r2SCAN+rVV10 gives ordered In$_{0.75}$Ga$_{0.25}$Te$_{0.5}$Se$_{0.5}$ in P3m1 (uniaxial strain ε = -3% along [1$\bar{1}$00]) a strain energy of 5.395 meV per atom and a longitudinal stress in uniaxial tension (+) or compression (−) of -1.839 GPa. DFT (PBEsol) gives Mg6ZnO7 in C2/m (+0.5% biaxial strain in the (100) plane) an orientationally averaged effective hole mass (harmonic average) of 1.337 m_0, a strain energy of 0.457 meV per atom and an avg. in-plane stress (+ = tension) of 1.861 GPa. optB88-vdW predicts that ScLiH$_{2}$F$_{2}$ in R3m has an orientationally averaged effective hole mass (harmonic average) of 1.971 m_0. DFT (PBE) predicts that wurtzite aluminium antimonide (-0.5% isotropic strain within the (0001) plane) has a strain energy of 0.572 meV per atom and an avg. in-plane stress (+ = tension) of -0.579 GPa.